First-principles data

DD-r2SCANH predicts that a neutral vacancy on the Cl sublattice (V_Cl) in lithium chloride (P63/mmc) (48-site supercell) has a calculated maximum bandgap in the neighbourhood of the Fermi energy of 5.012 eV, a calculated ε(lowest unoccupied) − ε(highest occupied) of 2.707 eV, a total magnetic moment per cell of 1 Bohr magnetons and a largest on-site spin moment of 0.007 Bohr magnetons. In experiments on undoped LiCl (NaCl structure, Fm-3m), the band gap is 9.4 eV.

PBEsol gives a neutral Se vacancy (site 3 of 4) in KCr5Se8 (C2/m) (28-atom cell) (remark: doubtful: it relaxed to a cell whose proportions differ from the given one's by over 8%) a total magnetic moment per cell of 31.99 Bohr magnetons and a largest on-site spin moment of 3.207 Bohr magnetons.

SevenNet-0 (machine-learned potential) gives a neutral vacancy on the O sublattice (V_O) (4-fold site) in BaTi4O6 (P4/mmm) (33-site supercell, all Δμ = 0 relative to the elemental phases) a formation enthalpy of 5.52 eV.

HSE06 predicts that a (100)-oriented surface of Rb2PtTe2 (Immm) (d_slab = 4.0 Å) has a calculated minimum vertical band gap of 0.767 eV.

BLYP predicts that a Ge substitutional on Si (Ge_Si) (8-fold site) in V3Ni4Si4 (Immm) (1-in-12 replacement) has an electronic density of states near the Fermi level (within about 0.4 eV) of 0.859 states/eV per atom and a largest on-site spin moment of 0.021 Bohr magnetons.

r2SCAN gives a neutral vacancy on the Si sublattice (V_Si) in dipalladium silicide (P4/nmm) (24-atom host supercell, Si-rich regime) a formation enthalpy of 2.34 eV.

r2SCAN gives an Ir substitutional on Ru (Ir_Ru) in half-Heusler VRuSb (F-43m) (1-in-8 replacement) a ΔE_sub of -0.19 eV.

LDA gives a neutral Ge antisite on the Sn site (Ge_Sn) in ordered LaCuGe0.5Sn0.5 (P-6m2) (24-site supercell, all Δμ = 0 relative to the elemental phases) (remark: doubtful: it includes the strain energy of another functional's geometry) a formation enthalpy of 0.02 eV.

HISS predicts that a (100)-oriented surface of BaNiAuP (P4/nmm) (d_slab = 7.7 Å) has a calculated band gap of 0.00 eV.

MACE-MPA-0 (machine-learned potential) predicts that a (11-20)-oriented surface of Ti2CoAl (R3m) (d_slab = 7.1 Å) has a γ_surf of 1.54 J m⁻².

PBEsol gives a Zn substitutional on Li (Zn_Li) (site 2 of 2) in Li2LaYTe4 (P2/m) (1-in-8 replacement) a ΔE_sub of 2.15 eV.

PBEsol+DMFT predicts that the (100) surface of KH2NiPO5 (Pmn21) (5.5 Å film) has a maximum PM-phase persistent d-shell moment of 1.880 Bohr magnetons and a maximum equal-time d-shell moment of 1.912 Bohr magnetons.

GAM gives a neutral Pt self-interstitial (Pt_i) in Sr3Pt4Al4 (I-42m) (33-site supercell) an electronic density of states near the Fermi level (within about 0.4 eV) of 0.439 states/eV per atom.

PBEsol+DMFT gives Zr2TiGa2 (P4/mbm) a maximum PM-phase persistent d-shell moment of 0.648 Bohr magnetons, a maximum equal-time d-shell moment of 1.705 Bohr magnetons and a m*/m_band of 1.341.

r2SCAN gives an I substitutional on S (I_S) (next to 4 Cd) in ordered Cd0.5Hg0.5S (P3m1) (1-in-16 replacement) a ΔE_sub of 1.02 eV.

PBEsol predicts that the (010) surface of Ga2AlBAs4 (Cm) (3.8 Å film) has an electron affinity of 3.91 eV.